Simulation summary

## BAlAsSb (R3m)
LDA results
volume: 20.0 Å³/atom